{"compound": "Ni5Si3", "space_group": "P-1", "method": "r²SCAN", "D_calc [g/cm3]": 7.06, "decomposition energy (negative if stable) [meV atom⁻¹]": 20, "E_coh [eV/atom]": 5.14, "N(E_F) [per eV per atom]": 0.45}